| Compound | Space group | Case | Functional | Computed smallest direct gap [eV] |
|---|---|---|---|---|
| Al2AuCuS4 | I-4 | external pressure of 2 GPa | evGW0@r2SCAN | 2.412 |